Compound & Symmetry & Case & Theory & E_vac − EF [eV] & observed \\
\hline
ZrTiSe4 & P2/m & sheet, 1 layer & LDA & 5.43 & - \\
rutile VO2 & P42/mnm & (100) surface, 9.1 Å film & GGA-PBE & 5.58 & VO2 (P21/c): work function 4.81 eV \\
rock-salt vanadium carbide & Fm3̄m & (001)-oriented surface, t_film = 6.2 Å & GGA-PBEsol & 4.14 & VC (Fm-3m): work function 3.85 eV (298 K) \\
lead & - & film with its surfaces parallel to the (0001) planes, around 12 angstroms thick, outermost lead swapped out for sodium & GGA-PBE & 3.12 & - \\